Simulation summary

Task: estimate the transition-state theory on r²SCAN+rVV10 (no better than guessing on published processes) result for the initial uptake of tricarbonyl(2,3-dimethylbutadiene)ruthenium with no inhibitor on bare Ru(0001) versus 4H-SiC(0001), with one OH on each top Si atom (precursor at 10 Pa) (remark: this method missed its lab check on sticking probabilities; first steps on ideal surfaces, not a film's selectivity; this approach missed its lab check on selectivity; uptake on Ru(0001) may be too high; uptake on hydroxylated SiC is rough).
Answer: log₁₀ of the uptake selectivity ratio, Ru(0001) over hydroxylated SiC, at 150 °C 25.7, log₁₀ of the uptake selectivity ratio, Ru(0001) over hydroxylated SiC, at 250 °C 22.2 and log₁₀ of the uptake selectivity ratio, Ru(0001) over hydroxylated SiC, at 350 °C 19.7

Task: estimate the rev-vdW-DF2//r²SCAN+rVV10 result for the reaction HfCp(NMe2)3 → Hf(NMe2)3* + C5H5* (HfCp(NMe2)3 = (cyclopentadienyl)tris(dimethylamido)hafnium) on bare NiAl(110) (0.92 nm² cell) (remark: r2SCAN+rVV10 missed its lab check on barriers; a lower path may exist; crowded by its periodic images).
Answer: activation barrier relative to the adsorbed state 1.95 eV and transition-state energy relative to the separated reactants 0.69 eV

Task: estimate the optB88-vdW//r²SCAN+rVV10 result for the reaction MoO2Cl2 → MoO2Cl* + Cl* at a full inhibitor layer of (dimethylamino)trimethylsilane (bound by SiMe3(NMe2) → SiC5H14N* + ½ H2; 2.2 per nm²) on Ru(10-10) (clean surface) (0.92 nm² cell) (remark: not checked against measurements; its electronic state is in doubt; r2SCAN+rVV10's magnetism here may be an artefact).
Answer: transition-state energy relative to the separated reactants -3.31 eV, activation barrier relative to the adsorbed state 0.15 eV and E(adsorbed products) − E(separated reactants) -3.55 eV

Task: estimate the transition-state theory on optB88-vdW//r²SCAN+rVV10 result for the reaction Hf(NMe2)4 → Hf(NMe2)3* + NMe2* (Hf(NMe2)4 = tetrakis(dimethylamido)hafnium) at a full inhibitor layer of aniline (bound by aniline + OH* → C6H6N* + H2O; 4.6 per nm²), less one molecule per cell, on hydroxylated monoclinic HfO2(-111) surface with 2.3 terminal and 2.3 bridging OH groups per nm² (1.31 nm² cell, gas at 10 Pa) (remark: not checked against measurements; from a constrained structure, not a true saddle; with estimated vibrations).
Answer: log10 of the rate constant from the adsorbed state in s⁻¹ at 250 °C -35.2

Task: estimate the transition-state theory on HSE06-D3(BJ)//r²SCAN+rVV10 result for the reaction O-H* + Mo(cht)(CO)3 → O-Mo(CO)3(cht·H)* (Mo(cht)(CO)3 = tricarbonyl(cycloheptatriene)molybdenum) on wurtzite CoO(0001) with 5.7 bridging OH per nm² (a model of cobalt's native oxide) (1.40 nm² cell, gas at 10 Pa) (remark: r2SCAN+rVV10 missed its lab check on sticking probabilities; includes a rearrangement of the surface; the adsorbed molecule has a nearly broken bond; the product can fall back, so it assumes a further step that takes 1 s; with estimated vibrations).
Answer: log10 of the net rate per site in s⁻¹ at 150 °C, ignoring competing reactions -15.2, log10 of the net rate per site in s⁻¹ at 250 °C, ignoring competing reactions -14.6, log10 of the net rate per site in s⁻¹ at 350 °C, ignoring competing reactions -14.6 and log10 of the net rate per site in s⁻¹ at 450 °C, ignoring competing reactions -14.6

Q: What does RPBE//r²SCAN+rVV10 give for the reaction Ir(MeCp)(chd) → Ir(chd)* + MeCp* (Ir(MeCp)(chd) = (1,3-cyclohexadiene)(methylcyclopentadienyl)iridium) on Cu(111) (clean surface) (0.88 nm² cell) (remark: not checked against measurements)?
A: The reaction energy from the separated reactants to the adsorbed products, with the surface annealed is 1.43 eV.

Q: What does transition-state theory on r²SCAN+rVV10 give for the reaction Ru(EtCp)2 → Ru(EtCp)* + EtCp* (Ru(EtCp)2 = bis(ethylcyclopentadienyl)ruthenium) at a full inhibitor layer of aniline (bound by aniline → C6H6N* + ½ H2; 2.7 per nm²) on bare W(110) (1.48 nm² cell, gas at 10 Pa) (remark: not checked against measurements; a structure isn't fully relaxed; from a constrained structure, not a true saddle; with estimated vibrations)?
A: The log10(ν / s⁻¹) of the reaction out of the adsorbed state at 250 °C is 12.6 and the log10 of the rate constant from the adsorbed state in s⁻¹ at 250 °C is -33.3.

Task: estimate the ωB97M-V//r²SCAN+rVV10 result for bis(cyclopentadienyl)dihydridomolybdenum adsorbed on OH-terminated amorphous Ta2O5 (4.7 OH nm⁻²) (1.27 nm² cell) (remark: not checked against measurements; one patch of a glass that a learned potential made; the slab has a lower form).
Answer: molecular ΔE_ads (negative for binding) -1.49 eV

Task: estimate the transition-state theory on HSE06-D3(BJ)//r²SCAN+rVV10 result for the reaction O-H* + Ru(tmm)(CO)3 → O-Ru(CO)3(tmm·H)* (Ru(tmm)(CO)3 = tricarbonyl(trimethylenemethane)ruthenium) at a full inhibitor layer of pyridine (bound by pyridine → C5H4N* + H*; 2.0 per nm²) on amorphous MoO3 with 4.1 OH/nm² (model of the native oxide on Mo) (1.46 nm² cell, gas at 10 Pa) (remark: not checked against measurements; a structure isn't fully relaxed; from a constrained structure, not a true saddle; its electronic state is in doubt; one patch of a glass that a learned potential made; the product can fall back, so it assumes a further step that takes 1 s; with estimated vibrations).
Answer: log10 of the net rate per site in s⁻¹ at 150 °C, ignoring competing reactions -6.8, log10 of the net rate per site in s⁻¹ at 250 °C, ignoring competing reactions -8.1 and log10 of the net rate per site in s⁻¹ at 350 °C, ignoring competing reactions -8.9

Task: estimate the rev-vdW-DF2//r²SCAN+rVV10 result for the reaction O-H* + Hf(NEtMe)4 → O-Hf(NEtMe)3* + HNEtMe (Hf(NEtMe)4 = tetrakis(ethylmethylamido)hafnium) on native-oxide model for ruthenium consisting of a disordered RuO2 layer on Ru(0001) with 3.8 OH per square nanometre (1.57 nm² cell) (remark: r2SCAN+rVV10 missed its lab check on barriers; a lower path may exist; a structure isn't fully relaxed; its electronic state is in doubt; one patch of a glass that a learned potential made).
Answer: transition-state energy relative to the separated reactants -2.18 eV

Q: What does transition-state theory on optB88-vdW//r²SCAN+rVV10 give for the reaction C4H7O2* + H2 → nPrCOOH + H* at a full inhibitor layer of butanoic acid (bound by nPrCOOH + OH* → C4H7O2* + H2O; 4.5 per nm²) on OH-terminated amorphous Al2O3 (7.2 OH nm⁻²) (1.11 nm² cell, gas at 10 Pa) (remark: r2SCAN+rVV10 missed its lab check on layers' densities and losses; one patch of a glass that a learned potential made; the reference surface relaxed to a lower form; the slab has a lower form)?
A: The activation energy from the local Arrhenius slope for gaseous product desorption at 250 °C is 0.94 eV and the log10[k_des(product) (s⁻¹)] at 250 °C is 8.2.

Q: What does transition-state theory on rev-vdW-DF2//r²SCAN+rVV10 give for the reaction O-H* + Ru(tmm)(CO)3 → O-Ru(CO)3(tmm·H)* (Ru(tmm)(CO)3 = tricarbonyl(trimethylenemethane)ruthenium) at a full inhibitor layer of (dimethylamino)trimethylsilane (bound by SiMe3(NMe2) + H* → SiC3H9* + C2H7N; 3.4 per nm²), less one molecule per cell, on Si(100)-(2×1), with one OH and one H on each dimer, and every OH on the same side of the row (1.18 nm² cell, gas at 10 Pa) (remark: not checked against measurements; the product can fall back, so it assumes a further step that takes 1 s; with estimated vibrations)?
A: The log10 of the net rate per site in s⁻¹ at 150 °C, ignoring competing reactions is -18.4, the log10 of the net rate per site in s⁻¹ at 250 °C, ignoring competing reactions is -17.5 and the log10 of the net rate per site in s⁻¹ at 350 °C, ignoring competing reactions is -16.9.

Task: estimate the rev-vdW-DF2//r²SCAN+rVV10 result for the reaction Si-H* + MoF6 → Si-F* + MoHF5 on 4H-SiC(0001), with one H on each top Si atom (0.98 nm² cell) (remark: not checked against measurements; on the hexagonally stacked one of this polytype's two terraces).
Answer: E(adsorbed products) − E(separated reactants) -0.26 eV, overall reaction energy, separated reactants to separated products 0.03 eV and energy required to desorb the gaseous product 0.29 eV

Q: What does HSE06-D3(BJ)//r²SCAN+rVV10 give for the reaction Ge-H* + Si3H8 → Ge-SiH2(SiH3)* + SiH4 on Si0.5Ge0.5(100)-(2×1), with one H on each dimer atom (1.22 nm² cell) (remark: not checked against measurements; one random arrangement of the alloy)?
A: The E(adsorbed products) − E(separated reactants) is -0.90 eV, the overall reaction energy, separated reactants to separated products is -0.68 eV and the energy required to desorb the gaseous product is 0.23 eV.

Task: estimate the rev-vdW-DF2//r²SCAN+rVV10 result for the reaction O-H* + HfCl4 → O-HfCl3* + HCl at a full inhibitor layer of aniline (bound by aniline + OH* → C6H6N* + H2O; 4.9 per nm²), less one molecule per cell, on hydroxylated (0001) face of hexagonal wurtzite ZnO with OH in bridging positions at 5.6 groups per nm² (1.44 nm² cell) (remark: not checked against measurements; other bonds change too; the polar slab has an unscreened field; the reference layer relaxed to a lower form).
Answer: overall reaction energy, separated reactants to separated products 0.75 eV

Q: What does transition-state theory on optB88-vdW//r²SCAN+rVV10 give for MoO2Cl2 adsorbed on a full inhibitor layer of butylphosphonic acid (bound by BuPO3H2 + OH* → PC4H10O3* + H2O; 1.4 per nm²), less one molecule per cell, on W native oxide, modeled as a-WO3 with 4.1 OH/nm² (1.46 nm² cell, gas at 10 Pa) (remark: not checked against measurements; one patch of a glass that a learned potential made; with estimated vibrations)?
A: The base-10 logarithm of the equilibrium fractional coverage of the intact adsorbate at 400 °C, without reactions is -7.5.

Task: estimate the optB88-vdW//r²SCAN+rVV10 result for the reaction [C4H10O3P]* + Ru(tmm)(CO)3 → [C4H10O3P]Ru(tmm)(CO)2* + CO (Ru(tmm)(CO)3 = tricarbonyl(trimethylenemethane)ruthenium) at a full inhibitor layer of butylphosphonic acid (bound by BuPO3H2 → PC4H10O3* + ½ H2; 4.8 per nm²) on Pt(111) (clean surface) (1.67 nm² cell) (remark: not checked against measurements).
Answer: E(adsorbed products) − E(separated reactants) 0.95 eV and overall reaction energy, separated reactants to separated products 0.97 eV

Q: What does optB88-vdW//r²SCAN+rVV10 give for H2 adsorbed on hydroxylated monoclinic ZrO2(-111), with 4.5 bridging OH per nm², carrying the product of O-H* + MoOCl4 → O-MoOCl3* + HCl (1.33 nm² cell) (remark: not checked against measurements)?
A: The molecular ΔE_ads (negative for binding) is -0.18 eV.

Q: What does RPBE//r²SCAN+rVV10 give for the reaction HfCpCl3 → C5H4Cl3Hf* + H* (by C-H scission, on the surface's metal atoms; HfCpCl3 = trichloro(cyclopentadienyl)hafnium) on bare cubic TaN(100), distorted (1.54 nm² cell) (remark: not checked against measurements; a structure isn't fully relaxed; its electronic state is in doubt; the ideal slab's distortion is peculiar to this cell)?
A: The E(adsorbed products) − E(separated reactants) is -1.15 eV.

Q: What does optB88-vdW//r²SCAN+rVV10 give for the reaction [C8H17S]* + MoCl5 → Cl* + [C8H17S]MoCl4 at a full inhibitor layer of 1-octanethiol (bound by OctSH → C8H17S* + ½ H2; 5.6 per nm²), less one molecule per cell, on clean TiN(100) surface (1.78 nm² cell) (remark: not checked against measurements; the reference layer relaxed to a lower form)?
A: The overall reaction energy, separated reactants to separated products is 0.46 eV.

Q: What does transition-state theory on optB88-vdW//r²SCAN+rVV10 give for bis(ethylcyclopentadienyl)ruthenium adsorbed on a full inhibitor layer of aniline (bound by aniline → C6H6N* + H*; 2.7 per nm²) on clean NiSi(010) (Pnma setting, b the shortest axis) (1.13 nm² cell) (remark: not checked against measurements; the slab has a lower form; with estimated vibrations)?
A: The k_B T² d ln k_des/dT for molecular desorption at 250 °C is 1.12 eV, the common logarithm of k_des in s⁻¹ for the molecularly adsorbed species leaving intact at 150 °C is 4.9, the common logarithm of k_des in s⁻¹ for the molecularly adsorbed species leaving intact at 250 °C is 7.5 and the common logarithm of k_des in s⁻¹ for the molecularly adsorbed species leaving intact at 350 °C is 9.2.

Q: What does rev-vdW-DF2//r²SCAN+rVV10 give for the reaction O-H* + RuCp2 → O-Ru(C5H5)* + CpH (RuCp2 = bis(cyclopentadienyl)ruthenium) on hydroxylated rutile SnO2(110) (4.7 terminal and 4.7 bridging OH per nm²) (1.29 nm² cell) (remark: r2SCAN+rVV10 missed its lab check on barriers; other bonds change too; sensitive to the slab's thickness)?
A: The transition-state energy relative to the separated reactants is 1.06 eV.

Task: estimate the HSE06-D3(BJ)//r²SCAN+rVV10 result for (cyclopentadienyl)tris(dimethylamido)hafnium adsorbed on hydroxylated hexagonal La2O3(0001) (10.0 OH/nm²) (1.20 nm² cell) (remark: not checked against measurements; includes a rearrangement of the surface; the slab has a lower form; the surface has many forms, and lower ones may exist).
Answer: molecular ΔE_ads (negative for binding) -1.61 eV

Task: estimate the r²SCAN+rVV10 result for the reaction Mo(CO)5* + H2 → Mo(CO)4(H2)* + CO on methylated amorphous SiO2 (a model of SiOCH), with 2.8 Si-CH3 and 1.4 OH per nm², carrying the product of Mo(CO)6 → Mo(CO)5* + CO (1.45 nm² cell) (remark: not checked against measurements; one patch of a glass that a learned potential made; the ligand could probably leave far faster unaided; the slab may have a lower form).
Answer: activation barrier relative to the adsorbed state 1.43 eV and transition-state energy relative to the separated reactants 1.34 eV